{"formula": "Ba2Bi5As", "sg": "Cm", "xc": "DFT (LDA)", "electronic density of states near the Fermi level (within about 0.4 eV) [states/eV per atom]": 0.302}
{"formula": "Pd2Au2Ag3(110)", "sg": "C2/m", "case": "t_film = 11.0 Å", "xc": "DFT-r2SCAN", "work function φ [eV]": 4.74}
{"formula": "CsCaMnCl6(100)", "sg": "C2", "case": "t_film = 13.8 Å", "xc": "DFT-PBEsol", "valence band maximum below the vacuum level [eV]": 6.36}
{"formula": "BaGa", "sg": "I4/mmm", "xc": "r²SCAN+D4+SOC", "remark": "doubtful: it includes the strain energy of another functional's geometry", "formation energy per atom [eV/atom]": -0.43}
{"formula": "CsKO", "sg": "C2/m", "case": "neutral native K interstitial, 36-atom host supercell", "xc": "DFT-r2SCAN", "largest local magnetic moment (spin contribution) [Bohr magnetons]": 0.025}
{"formula": "Ag4Zn2Al", "sg": "Cmmm", "case": "neutral Zn vacancy defect, 28-atom host supercell, chemical potentials taken from the elemental phases", "xc": "DFT-HSE06", "remark": "doubtful: it includes the strain energy of another functional's geometry", "formation energy [eV]": 0.67}
{"formula": "bcc W", "case": "substitutional La dopant, dopant: La, 3.12%", "xc": "DFT-HSE06", "electronic density of states near the Fermi level (within about 0.4 eV) [states/eV per atom]": 0.348}
{"formula": "Sr4Mg5La", "sg": "P4/mmm", "case": "(110) surface, 5.7 Å film", "xc": "DFT-PBEsol", "electronic density of states near the Fermi level (within about 0.2 eV) [states/eV per atom]": 1.056}